DFT results

Pb2CdSnTe4 (space group R3m), pressurized to 1 GPa
functional: PBEsol
mean atomic volume: 30.5 Å3/atom